Crystal, Symmetry, Theory, Result
S-phase MgCuAl2, -, "Meep, on r2SCAN", wire grid polarizer contrast ratio at 193 nm 5.0 dB; WGP transmittance at 193 nm 26 %
Bi4Al2S9, "P-3c1, #165", HSE06+D3, theoretical minimum direct energy gap 1.38 eV; mass per unit volume 5.73 g/cm^3; energy relative to the most stable decomposition products 112 meV per atom